* inverse spinel zinc orthostannate in #91, Zr incorporated on the Sn sublattice (Zr_Sn): DFT-HSE06 (remark: this charge state isn't settled) distance between Zr and its nearest neighbor O in the +2 charge state 2.01 Å, off-centre displacement of the Zr atom at charge +2 0.28 Å, distance between Zr and its nearest neighbor O in the 0 charge state 2.02 Å, off-centre displacement of the Zr atom at charge 0 0.09 Å